Task: estimate the r2SCAN result for Al<sub>4</sub>Co<sub>3</sub>Cu(110) [P2/m] (d<sub>slab</sub> = 9.2 Å).
Answer: near-Fermi-level density of states (DOS, window half-width ≈ 0.2 eV) 0.586 states/eV per atom

Task: estimate the PBEsol result for BaFeP(100) [P4/nmm] (d<sub>slab</sub> = 13.3 Å).
Answer: near-Fermi-level density of states (DOS, window half-width ≈ 0.2 eV) 0.901 states/eV per atom

Q: What does PBEsol give for the (100) surface of InAlS2 [I4/mcm] (11.7 Å film)?
A: The near-Fermi-level density of states (DOS, window half-width ≈ 0.2 eV) is 0.112 states/eV per atom.

Task: estimate the r2SCAN result for a (110) slab of Co<sub>2</sub>CuTi<sub>3</sub> (~8 Å thick, outermost Co replaced by Rh).
Answer: near-Fermi-level density of states (DOS, window half-width ≈ 0.2 eV) 0.793 states/eV per atom, electron spin polarization in an energy window around E<sub>F</sub> 21.37 % and maximum local spin moment 1.449 Bohr magnetons

Q: What does HSE06 give for GeNi(001) [P4/nmm] (d<sub>slab</sub> = 4.8 Å) (remark: doubtful)?
A: The near-Fermi-level density of states (DOS, window half-width ≈ 0.2 eV) is 0.199 states/eV per atom.

Q: What does optB86b-vdW give for Nb<sub>4</sub>W<sub>3</sub>(0001) [R-3m] (d<sub>slab</sub> = 19.4 Å) (remark: doubtful)?
A: The near-Fermi-level density of states (DOS, window half-width ≈ 0.2 eV) is 0.710 states/eV per atom.

Q: What does r²SCAN+SOC give for Al<sub>3</sub>Ca<sub>3</sub>Sn<sub>2</sub>Zn(10-10) [P-62m] (d<sub>slab</sub> = 18.8 Å)?
A: The near-Fermi-level density of states (DOS, window half-width ≈ 0.2 eV) is 0.383 states/eV per atom.

Task: estimate the PBEsol result for Al<sub>7</sub>Ga<sub>5</sub>(100) [C2/m] (d<sub>slab</sub> = 13.1 Å) (remark: doubtful).
Answer: near-Fermi-level density of states (DOS, window half-width ≈ 0.2 eV) 0.362 states/eV per atom

Q: What does HSE06 give for Ag<sub>2</sub>LaZn(11-20) [R-3m] (d<sub>slab</sub> = 11.4 Å)?
A: The near-Fermi-level density of states (DOS, window half-width ≈ 0.2 eV) is 0.672 states/eV per atom.

Task: estimate the r2SCAN result for a (110) film of MgY2Au (about 8 Å thick, with Pd for the outermost Au) (remark: doubtful).
Answer: near-Fermi-level density of states (DOS, window half-width ≈ 0.2 eV) 0.969 states/eV per atom

Q: What does PBEsol give for Mo<sub>2</sub>V(001) [C2/m] (d<sub>slab</sub> = 8.7 Å)?
A: The near-Fermi-level density of states (DOS, window half-width ≈ 0.2 eV) is 0.780 states/eV per atom.

Q: What does LDA give for Ga<sub>2</sub>Ru<sub>2</sub>V<sub>3</sub>(10-11) [R-3m] (d<sub>slab</sub> = 10.7 Å)?
A: The near-Fermi-level density of states (DOS, window half-width ≈ 0.2 eV) is 0.811 states/eV per atom.

Task: estimate the HSE06 result for GaPt<sub>2</sub>Zr<sub>2</sub> [C2/c].
Answer: near-Fermi-level density of states (DOS, window half-width ≈ 0.2 eV) 0.639 states/eV per atom

Q: What does MS-PBEl give for a (110) slab of BaZn (ca. 11 Å thick)?
A: The near-Fermi-level density of states (DOS, window half-width ≈ 0.2 eV) is 0.883 states/eV per atom.

Q: What does r2SCAN give for a (001) slab of Ga<sub>3</sub>Mg<sub>2</sub>Pd<sub>2</sub> (about 12 Å thick, orientation given in the ordered crystal's axes, with zinc in place of the outermost gallium) (remark: doubtful)?
A: The near-Fermi-level density of states (DOS, window half-width ≈ 0.2 eV) is 0.314 states/eV per atom.

Q: What does SG4 give for a (001) slab of CuHfSi<sub>4</sub>Zr (slab thickness of about 7 Å, surface indexed in the ordered cell)?
A: The near-Fermi-level density of states (DOS, window half-width ≈ 0.2 eV) is 0.445 states/eV per atom.